DFT results

Formula & Space group & System & Method & Remark & Result & experimental value \\
\hline
(110)-oriented MgMnAu2 surface & Fm-3m & film 6.8 angstroms in thickness & r2SCAN+rVV10 & - & density of states N(E) averaged over approximately EF ± 0.2 eV 0.419 states/eV per atom; maximum site-projected spin moment 4.469 μB & - \\
Nb2O5 & C2/m & Y substituting for Nb, 1 in 8 & WC & - & calculated max. energy gap near EF 2.621 eV; calculated E_LUMO − E_HOMO 2.621 eV & Nb2O5 (phase not stated): band gap 3.4 eV (n-type) \\
NaGaBr4 & Pnma & Se_Br (site 1 of 3), substituted fraction x = 1/16 & r2SCAN+D3(BJ)-ATM & - & net μ_spin per cell 1 μB; maximum site-projected spin moment 0.540 μB & - \\
PtNi2 & I41/amd & (001) surface, 5.5 Å film & hybrid DFT (HSE06) & - & density of states N(E) averaged over approximately EF ± 0.2 eV 0.242 states/eV per atom; maximum site-projected spin moment 1.213 μB & - \\
SrCu & R-3m & - & DFT (r2SCAN) & - & E_f -0.08 eV atom⁻¹ & - \\
Hf2NiSi2 & P4/mbm & - & DFT (r2SCAN) & - & elastic constant C33 275.5 GPa; elastic constant C44 137.6 GPa; ν_VRH 0.249; polycrystalline longitudinal elastic wave velocity vl 5.500 km/s; vt (polycrystal) 3.180 km/s; elastic-constant Debye temperature TD 421.3 K & - \\
(100)-oriented Ca2CuO3 surface & Immm & film 4.8 angstroms in thickness & HSEsol & - & density of states N(E) averaged over approximately EF ± 0.2 eV 0.253 states/eV per atom & - \\
Cd4Zn2Se5Te & Cm & - & hybrid DFT (HSE06) & - & calculated energy gap 1.57 eV & - \\
Rb2LiAsO4 & P2_1 & Cs_Rb (7-fold site), substituted fraction x = 1/8 & r2SCAN+D4 & doubtful: it includes the strain energy of another functional's geometry & energy of substitution 0.05 eV & - \\
CuAsSe & Pnma & Ge_As, substituted fraction x = 1/8 & hybrid DFT (HSE06) & doubtful: it includes the strain energy of another functional's geometry & energy of substitution 0.11 eV & - \\
FeCo3 & I4/mmm & (100) surface, 8.7 Å film & DFT (PBEsol) & - & average distance from each atom to its closest neighbor 2.427 Å; slab thickness d between the centres of the outermost atoms 6.910 Å; closest atom–atom distance 2.406 Å & - \\
CdHg2Te3 & I-4m2 & (100) surface, 9.2 Å film & HISS & doubtful: it includes the strain energy of another functional's geometry & surface formation energy 0.19 J/m² & - \\
Sc9Al3N2 & P-3m1 & Cd substituting for Al (site 2 of 2), 1 in 6 & DFT (r2SCAN) & - & density of states N(E) averaged over approximately EF ± 0.4 eV 0.736 states/eV per atom & - \\
(001)-oriented MnTiF6 surface & Fm-3m & film 15.8 angstroms in thickness & WC & - & IP 6.47 eV & - \\
ordered ZrBr1.5Cl1.5 & P-62m & Zr_Br×, supercell size: 24 atoms & rVV10 & - & density of states N(E) averaged over approximately EF ± 0.4 eV 0.500 states/eV per atom & - \\
Zr6AuGa & Pm-3 & Zn substituting for Ga, 1 in 4 & GAM & doubtful: it includes the strain energy of another functional's geometry & energy of substitution 1.23 eV & - \\
(100)-oriented VNi3 surface & Pmmn & film 8.1 angstroms in thickness & r2SCAN+rVV10 & - & calculated energy gap 0.00 eV & - \\
LaAgZn2 & Fm-3m & Sn substituting for Zn, 1 in 16 & DFT-LDA & doubtful: it includes the strain energy of another functional's geometry & energy of substitution -0.21 eV & - \\
Ir6Al2B & - & (111) thin film, roughly 9 angstroms thick, using the ordered phase's crystallographic axes & HSEsol & - & calculated energy gap 0.00 eV & - \\
LaSF & P6_3/mmc & V_S×, supercell size: 24 atoms & DFT (r2SCAN) & - & net μ_spin per cell 0.000 μB; maximum site-projected spin moment 0.000 μB & - \\
(010)-oriented YNb2O6 surface & C2/m & film 5.7 angstroms in thickness & hybrid DFT (HSE06) & doubtful: it includes the strain energy of another functional's geometry & surface formation energy 0.93 J/m² & - \\
TiIrPt2 & P4/mmm & Ag_Pt, substituted fraction x = 1/16 & DFT (r2SCAN) & - & density of states N(E) averaged over approximately EF ± 0.4 eV 0.473 states/eV per atom & - \\
(100)-oriented TiPd5Cu2 surface & I4/mmm & film 9.8 angstroms in thickness & HSE12 & - & WF 4.49 eV & - \\
La2ZnIn & P4/mmm & (110) surface, 13.3 Å film & DFT (r2SCAN) & - & WF 3.13 eV & - \\